| Compound | System | Functional | Remark | Nuclear quadrupole coupling constant C_Q of ¹⁷O [MHz] |
|---|---|---|---|---|
| amorphous In-Ga-Zn-O (In:Ga:Zn = 3:1:1) | O atom (bonded to 1 In, 1 Ga and 2 Zn; 3.01 Å from the defect) at an O vacancy holding one H (charge +1; as H on metal; the missing O was bonded to 3 In; nearest metals In at 2.0 Å, In at 2.1 Å, In at 2.3 Å, Zn at 2.8 Å and Ga at 3.3 Å) | HSE06 on r2SCAN geometries | such values missed their lab check; a learned potential made the glass; includes a lasting rearrangement of the glass | -2.28 |
| non-crystalline Ga-Zn oxide of metal composition Ga:Zn = 5:1 | O atom (bonded to 2 Ga and 1 Zn at 1.82 to 1.97 Å) (the higher in coupling of 2 such), defect-free quenched configuration #4 | LAK on r2SCAN geometries | such values missed their lab check; a learned potential made the glass | 5.35 |
| non-crystalline Ga-Zn oxide of metal composition Ga:Zn = 1:1 | O atom (bonded to 3 Ga at 1.86 to 2.03 Å), defect-free quenched configuration #3 | r2SCAN with semicore states | such values missed their lab check; a learned potential made the glass | 5.60 |
| amorphous In-Ga-Zn-O (In:Ga:Zn = 2:3:1) | O atom (bonded to 1 In and 2 Ga; 3.68 Å from the defect) at interstitial H (charge +1; as a hydroxyl; nearest metals Ga at 2.4 Å, Ga at 2.5 Å, Ga at 3.2 Å, Ga at 3.2 Å and In at 3.5 Å) | HSE06 on r2SCAN geometries | such values missed their lab check; a learned potential made the glass; includes a lasting rearrangement of the glass | 4.57 |